Simulation summary

a cubic SnF3(100)/cubic MgO(100) stack was studied in r²SCAN+rVV10 with HSE06 band edges, where its ΔEv (SnF3 relative to MgO) equals 0.109 eV and its ΔEc (SnF3 relative to MgO) equals -2.61 eV.
an orthorhombic Ca2SnO4(101)/cubic SiGe(110) stack was studied in r²SCAN+rVV10 with HSE06 band edges, where its ΔEv (Ca2SnO4 relative to SiGe) equals -3.19 eV and its ΔEc (Ca2SnO4 relative to SiGe) equals 0.280 eV.
Within r²SCAN+rVV10 with HSE06 band edges, rhombohedral Bi(01-12)/orthorhombic AlGaN2(100) [wurtzite (11-20)] (remark: this method failed a lab check: a barrier's change between two metals on one substrate) is found to have a Schottky barrier height for electrons of 2.04 eV and a Schottky barrier height for holes of 2.35 eV.
cubic gallium monophosphide was studied in r²SCAN, where its bulk modulus B equals 88 GPa. In the lab, it shows a bulk modulus of 89.3 GPa.
an orthorhombic BaCeO3(001)/cubic AlSb(110) stack was studied in r²SCAN+rVV10 with HSE06 band edges, where its ΔEv (BaCeO3 relative to AlSb) equals -2.84 eV and its ΔEc (BaCeO3 relative to AlSb) equals -0.491 eV.
cubic perovskite YRh3B was studied in r²SCAN, where its E_f equals -0.8 eV/atom.
Within r²SCAN+rVV10 with HSE06 band edges, a cubic LiBr(100)/cubic CsPbCl3(100) stack, fit 3 is found to have a ΔEv (LiBr relative to CsPbCl3) of -1.26 eV and a ΔEc (LiBr relative to CsPbCl3) of 3.33 eV.
Within r²SCAN+rVV10 with HSE06 band edges, a hexagonal CdBr2(0001) [4H polytype]/trigonal Pd3P2S8(0001) stack is found to have a ΔEv (CdBr2 relative to Pd3P2S8) of -0.796 eV and a ΔEc (CdBr2 relative to Pd3P2S8) of 0.568 eV.